First-principles data

With CCSD(T)//ωB97X-D3(BJ), we obtain for dissociative attachment of a free electron to an isolated LiCl molecule producing Li and Cl⁻ (remark: not checked against measurements) an E$_{th}$ (thermochemical, 0 K) of 1.26 eV.
Calculations on the gas-phase DEA reaction IrO$_{2}$I$_{2}$ + e⁻ → IrOI$_{2}$ + O⁻ with r2SCAN-D4//ωB97X-D3(BJ) (remark: not checked against measurements) yield an E$_{th}$ (thermochemical, 0 K) of 2.38 eV.